| Crystal | Space group | System | Functional | Remark | Highest-frequency Γ mode without LO–TO splitting [cm-1] |
|---|---|---|---|---|---|
| hexagonal Al2PtHf6 | P-62m, #189 | at 8 GPa | PET-MAD-S 1.6 (machine-learned potential) | without LO-TO splitting | 342 |